First-principles data

diamond cubic Si (space group Fd-3m), interstitial Zr, charge +1, spin 3/2, about Td symmetry, nucleus: Si with 4 Si at 2.34 to 2.36 Å, 4.54 Å from the atom with the most spin, mean of 12 alike
functional: DD-PBE0 on HSE06 geometries
remark: the isotropic part lacks core polarization
isotropic part of the ²⁹Si hyperfine tensor: -5.00 MHz
b(²⁹Si) (A∥ = a + 2b): -0.09 MHz